{"compound": "ScF3(100) at its sixfold site", "system": "ligand transfer F* + AlCl(CH3)2 → CH3* + AlFCl(CH3), which hands CH3 to a top Sc atom (originally bonded to 6 F), 1.62 nm² cell", "method": "transition-state theory on ωB97M-V//r2SCAN+rVV10", "remark": "r2SCAN+rVV10 missed its lab check on barriers; a higher saddle may lie on the way; the products lie above the transition state", "log10 of the barrier-crossing rate constant in s⁻¹ from the initial state, 150 °C": 4.9, "log10 of the barrier-crossing rate constant in s⁻¹ from the initial state, 250 °C": 6.4, "log10 of the barrier-crossing rate constant in s⁻¹ from the initial state, 350 °C": 7.4}
{"compound": "hydroxylated α-Al2O3(0001), with 15.3 bridging OH per nm²", "system": "reaction O-H* + (O)2AlMe* → (O)3Al* + CH4 (later ligand exchange; following O-H* + AlMe3 → O-AlMe2* + CH4 and then O-H* + O-AlMe2* → (O)2AlMe* + CH4; the grafted Al is bonded to two O and one OH of the surface), 1.37 nm² cell", "method": "transition-state theory on ωB97M-V//r2SCAN+rVV10", "remark": "r2SCAN+rVV10 missed its lab check on barriers", "log10(k/s⁻¹) at 100 °C": -2.2, "log10(k/s⁻¹) at 200 °C": 1.0, "log10(k/s⁻¹) at 300 °C": 3.1, "log10(k/s⁻¹) at 400 °C": 4.6}
{"compound": "bare TiN(100)", "system": "reaction CCTBA → CO* + C11H10Co2O5* (dissociative adsorption), 1.16 nm² cell", "method": "transition-state theory on rev-vdW-DF2//r2SCAN+rVV10", "remark": "r2SCAN+rVV10 missed its lab check on barriers", "log10 of the rate coefficient in s⁻¹ for crossing the barrier out of the adsorbed state at 100 °C": 3.7, "log10 of the rate coefficient in s⁻¹ for crossing the barrier out of the adsorbed state at 200 °C": 5.7, "log10 of the rate coefficient in s⁻¹ for crossing the barrier out of the adsorbed state at 300 °C": 7.1, "log10 of the rate coefficient in s⁻¹ for crossing the barrier out of the adsorbed state at 400 °C": 8.0}
{"compound": "otherwise clean Si(001)-2×1 with an in-plane strain of +1.5%", "system": "reaction SiH2Cl* → SiH2* + Cl* (decomposition of an adsorbed fragment; the group's Cl moves to a surface Si atom that is three or more bonds from its site, and its Si atom bonds to a surface Si atom that is two bonds from its site) at the two atoms of one dimer (Si-SiH2Cl and Si-Cl), slab model with a 2.44 nm² lateral cell", "method": "transition-state theory on HSE06-D3(BJ)//r2SCAN+rVV10", "remark": "r2SCAN+rVV10 missed its lab check on barriers; a state with two lone dangling bonds may have a lower, spin-polarized form; the reference surface relaxed to a lower form", "log10(k/s⁻¹) at 400 °C": 6.9, "log10(k/s⁻¹) at 600 °C": 8.1, "log10(k/s⁻¹) at 800 °C": 8.8, "log10(k/s⁻¹) at 1000 °C": 9.3}
{"compound": "α-cristobalite SiO2(101) with 4.9 single silanols per nm²", "system": "reaction In-O-H* + Ti(OMe)4 → In-O-Ti(OMe)3* + MeOH (next cycle's ligand exchange; following O-H* + InMe3 → O-InMe2* + CH4 and then O-InMe2* + H2O → O-InMe(OH)* + CH4 and then O-InMe(OH)* + H2O → O-In(OH)2* + CH4; the grafted In is bonded to one O and one OH of the surface), 1.63 nm² cell", "method": "transition-state theory on rev-vdW-DF2//r2SCAN+rVV10", "remark": "r2SCAN+rVV10 missed its lab check on barriers; the products lie above the transition state; the starting surface has a lower form", "common logarithm of the rate coefficient in s⁻¹ for reaction from the adsorbed state at T = 100 °C": 3.1, "common logarithm of the rate coefficient in s⁻¹ for reaction from the adsorbed state at T = 200 °C": 5.2, "common logarithm of the rate coefficient in s⁻¹ for reaction from the adsorbed state at T = 300 °C": 6.7, "common logarithm of the rate coefficient in s⁻¹ for reaction from the adsorbed state at T = 400 °C": 7.6}
{"compound": "otherwise clean GaAs(110), strained by +3.0% in its plane", "system": "reaction H* + H* → H2(g) (recombinative desorption) at two bonded surface atoms (Ga-H and As-H), 1.44 nm² cell", "method": "transition-state theory on ωB97M-V//r2SCAN+rVV10", "remark": "r2SCAN+rVV10 missed its lab check on barriers; a higher saddle may lie on the way", "log10(k/s⁻¹) at 400 °C": 1.1, "log10(k/s⁻¹) at 550 °C": 3.3, "log10(k/s⁻¹) at 700 °C": 4.8}
{"compound": "β-Si₃N₄(0001) surface with 6.0 NH₂ groups and 6.0 NH groups per nm²", "system": "etch step (*N)2(*NH)SiF + HF(g) → (*N)2SiF2···*NH2 (HF adding across the Si-N back bond (to *NH); biaxially strained by -4%), simulation box with 1.38 nm² in-plane area", "method": "transition-state theory on HSE06-D3(BJ)//r2SCAN+rVV10 with a ωB97M-V cluster correction", "remark": "r2SCAN+rVV10 missed its lab check on barriers; a lower path may exist", "common logarithm of the rate coefficient in s⁻¹ for crossing the barrier from the adsorbed state at 25 °C": -19.7, "common logarithm of the rate coefficient in s⁻¹ for crossing the barrier from the adsorbed state at 250 °C": -5.9, "common logarithm of the rate coefficient in s⁻¹ for crossing the barrier from the adsorbed state at 600 °C": 1.4}
{"compound": "hydroxylated m-HfO₂(-111) (2.3 terminal OH nm⁻², 2.3 bridging OH nm⁻²)", "system": "reaction O-H* + Mn(iPr-amd)2 → O-Mn(iPr-amd)* + HiPr-amd (first ligand exchange; iPr-amd = N,N'-diisopropylacetamidinato), slab model with a 1.31 nm² lateral cell", "method": "transition-state theory on ωB97M-V//r2SCAN+rVV10", "remark": "r2SCAN+rVV10 missed its lab check on barriers; a barrierless path may exist; crowded by its periodic images; the products lie above the transition state", "log10 of the rate coefficient in s⁻¹ for crossing the barrier out of the adsorbed state at 100 °C": 5.2, "log10 of the rate coefficient in s⁻¹ for crossing the barrier out of the adsorbed state at 200 °C": 6.8, "log10 of the rate coefficient in s⁻¹ for crossing the barrier out of the adsorbed state at 300 °C": 7.8, "log10 of the rate coefficient in s⁻¹ for crossing the barrier out of the adsorbed state at 400 °C": 8.6}
{"compound": "Si0.5Ge0.5(100)-(2×1), with one H on each dimer atom", "system": "etch step (*Ge)(*Si)(*SiH)Ge(OH) + H2O(g) + H2O(g) → (*Ge)(*SiH)Ge(OH)2 + *SiH + H2O(g) (H2O breaking the Ge-Si back bond, with a second H2O as the proton's relay), at the Ge that starts bonded to O at 1.81, Si at 2.40, Si at 2.48 and Ge at 2.45 Å, whose 2.40 Å bond breaks, 1.22 nm² cell", "method": "transition-state theory on r2SCAN+rVV10", "remark": "this method missed its lab check on barriers; one random arrangement of the alloy", "common logarithm of the rate coefficient in s⁻¹ for crossing the barrier from the adsorbed state at 25 °C": -19.8, "common logarithm of the rate coefficient in s⁻¹ for crossing the barrier from the adsorbed state at 250 °C": -6.5, "common logarithm of the rate coefficient in s⁻¹ for crossing the barrier from the adsorbed state at 600 °C": 0.6}
{"compound": "Ge(111) with a monolayer of H (one on each outermost Ge atom)", "system": "etch step (*Ge)GeF3 + HF(g) + HF(g) → *GeH + GeF4(g) + HF(g) (HF breaking the last Ge-Ge back bond, with a second HF as the proton's relay; once the site has reacted with 2 HF), simulation box with 1.25 nm² in-plane area", "method": "transition-state theory on rev-vdW-DF2//r2SCAN+rVV10", "remark": "r2SCAN+rVV10 missed its lab check on barriers; other bonds change too; the products lie above the transition state", "common logarithm of the rate coefficient in s⁻¹ for crossing the barrier from the adsorbed state at 25 °C": -19.8, "common logarithm of the rate coefficient in s⁻¹ for crossing the barrier from the adsorbed state at 250 °C": -6.6, "common logarithm of the rate coefficient in s⁻¹ for crossing the barrier from the adsorbed state at 600 °C": 0.5}
{"compound": "bixbyite Y₂O₃(111) with a bridging hydroxyl coverage of 3.1 OH/nm²", "system": "reaction O-H* + ZnEt2 → O-ZnEt* + C2H6 (first ligand exchange), slab model with a 1.94 nm² lateral cell", "method": "transition-state theory on rev-vdW-DF2//r2SCAN+rVV10", "remark": "r2SCAN+rVV10 missed its lab check on barriers", "log10 of the rate coefficient in s⁻¹ for crossing the barrier out of the adsorbed state at 100 °C": 1.6, "log10 of the rate coefficient in s⁻¹ for crossing the barrier out of the adsorbed state at 200 °C": 3.9, "log10 of the rate coefficient in s⁻¹ for crossing the barrier out of the adsorbed state at 300 °C": 5.5, "log10 of the rate coefficient in s⁻¹ for crossing the barrier out of the adsorbed state at 400 °C": 6.5}
{"compound": "otherwise clean GaAs(110)", "system": "reaction CH3* + H* → CH4(g) (recombinative desorption) at two bonded surface atoms (Ga-CH3 and Bi-H), 1.35 nm² cell", "method": "transition-state theory on ωB97M-V//r2SCAN+rVV10", "remark": "r2SCAN+rVV10 missed its lab check on barriers", "log10(k/s⁻¹) at 400 °C": 4.1, "log10(k/s⁻¹) at 550 °C": 5.7, "log10(k/s⁻¹) at 700 °C": 6.8}
{"compound": "otherwise clean Ge(111)-2×2 with adatoms", "system": "reaction Br* + H* → HBr(g) (recombinative desorption) at an adatom and the nearest rest atom (Ge-Br and Sn-H), 1.66 nm² cell", "method": "transition-state theory on RPBE//r2SCAN+rVV10", "remark": "r2SCAN+rVV10 missed its lab check on barriers", "log10(k/s⁻¹) at 300 °C": 5.7, "log10(k/s⁻¹) at 400 °C": 6.8, "log10(k/s⁻¹) at 500 °C": 7.6}
{"compound": "monoclinic ZrO₂(-111) ALD starting surface with 4.5 bridging hydroxyls (OH) per nm²", "system": "reaction O-H* + ZrBr4 → O-ZrBr3* + HBr (first ligand exchange), slab model with a 1.33 nm² lateral cell", "method": "transition-state theory on r2SCAN+rVV10", "remark": "this method missed its lab check on barriers; the products lie above the transition state", "log10 of the rate coefficient in s⁻¹ for crossing the barrier out of the adsorbed state at 100 °C": 1.9, "log10 of the rate coefficient in s⁻¹ for crossing the barrier out of the adsorbed state at 200 °C": 4.0, "log10 of the rate coefficient in s⁻¹ for crossing the barrier out of the adsorbed state at 300 °C": 5.4, "log10 of the rate coefficient in s⁻¹ for crossing the barrier out of the adsorbed state at 400 °C": 6.4}
{"compound": "bare GaP(110) surface", "system": "reaction As (adatom) + P (top layer) → As (top layer) + P (adatom) (an adatom's exchange into the top layer), slab model with a 1.25 nm² lateral cell", "method": "transition-state theory on RPBE//r2SCAN+rVV10", "remark": "not checked against measurements", "log10(k/s⁻¹) at 400 °C": 5.9, "log10(k/s⁻¹) at 550 °C": 7.1, "log10(k/s⁻¹) at 700 °C": 8.0}
{"compound": "Al₀.₅Ga₀.₅N (10-10) surface, otherwise clean", "system": "reaction CH3* + H* → CH4(g) (recombinative desorption) at two bonded surface atoms (Ga-CH3 and N-H), slab model with a 1.27 nm² lateral cell", "method": "transition-state theory on rev-vdW-DF2//r2SCAN+rVV10", "remark": "r2SCAN+rVV10 missed its lab check on barriers; one random arrangement of the alloy", "log10(k/s⁻¹) at 700 °C": 1.8, "log10(k/s⁻¹) at 900 °C": 3.7, "log10(k/s⁻¹) at 1100 °C": 5.1}
{"compound": "ZnF2(110)", "system": "ligand transfer F* + NbCl5 → Cl* + NbFCl4, which hands Cl to a top Zn atom (originally bonded to 5 F), 1.65 nm² cell", "method": "transition-state theory on rev-vdW-DF2//r2SCAN+rVV10", "remark": "r2SCAN+rVV10 missed its lab check on barriers; a higher saddle may lie on the way; a lower path may exist; the products lie above the transition state; the saddle may be that of another motion", "log10 of the unimolecular rate constant in s⁻¹ at 150 °C, adsorbed state to transition state": 6.0, "log10 of the unimolecular rate constant in s⁻¹ at 250 °C, adsorbed state to transition state": 7.3, "log10 of the unimolecular rate constant in s⁻¹ at 350 °C, adsorbed state to transition state": 8.1}
{"compound": "fluorinated (111) facet of bixbyite In₂O₃ carrying 3.4 F per square nanometre", "system": "ligand transfer F* + GaCl3 → Cl* + GaFCl2, which hands Cl to a top In atom (originally bonded to 3 O and 3 F), periodic surface cell, 1.78 nm² in area", "method": "transition-state theory on rev-vdW-DF2//r2SCAN+rVV10", "remark": "r2SCAN+rVV10 missed its lab check on barriers; a higher saddle may lie on the way; the products lie above the transition state; the reagent may bind far more strongly at the surface's O", "log10 of the unimolecular rate constant in s⁻¹ at 150 °C, adsorbed state to transition state": -3.8, "log10 of the unimolecular rate constant in s⁻¹ at 250 °C, adsorbed state to transition state": -0.8, "log10 of the unimolecular rate constant in s⁻¹ at 350 °C, adsorbed state to transition state": 1.2}
{"compound": "otherwise hydrogen-covered GaN(000-1) surface", "system": "reaction C2H5* + H* → C2H6(g) (recombinative desorption) at two neighbouring top atoms (N-C2H5 and N-H), 0.75 ML H coverage, 1.05 nm² surface cell", "method": "transition-state theory on rev-vdW-DF2//r2SCAN+rVV10", "remark": "r2SCAN+rVV10 missed its lab check on barriers; a spin crossing wasn't calculated; its electronic state is in doubt", "log10(k/s⁻¹) at 700 °C": -3.3, "log10(k/s⁻¹) at 900 °C": 0.0, "log10(k/s⁻¹) at 1100 °C": 2.3}
{"compound": "clean β2(2×4)-reconstructed InAs(001)", "system": "reaction Zn(C2H5)2(g) → ZnC2H5* + C2H5* (dissociative adsorption; ZnC2H5 goes to the As atom and C2H5 to the In atom) at a threefold atom at the trench's edge and the dimer atom that it bears (bare In and bare As), slab model with a 2.96 nm² lateral cell", "method": "transition-state theory on r2SCAN+rVV10", "remark": "this method missed its lab check on barriers", "log10 of the rate coefficient in s⁻¹ for crossing the barrier out of the adsorbed state at 400 °C": 9.1, "log10 of the rate coefficient in s⁻¹ for crossing the barrier out of the adsorbed state at 550 °C": 9.6, "log10 of the rate coefficient in s⁻¹ for crossing the barrier out of the adsorbed state at 700 °C": 10.0}
{"compound": "AlN(10-10), with one NH2 on each top Al and one H on each top N", "system": "reaction N-H* + BCl3 → N-BCl2* + HCl (first ligand exchange), 0.93 nm² cell", "method": "transition-state theory on RPBE//r2SCAN+rVV10", "remark": "r2SCAN+rVV10 missed its lab check on barriers; the products lie above the transition state", "common logarithm of the rate coefficient in s⁻¹ for reaction from the adsorbed state at T = 400 °C": 11.8}